{"formula": "Ag2CoRhTe8", "sg": "#12", "xc": "r²SCAN", "mean separation ⟨d⟩ between rhodium and its 6 closest neighbors [Å]": 2.674, "mean separation ⟨d⟩ between cobalt and its 6 closest neighbors [Å]": 2.584}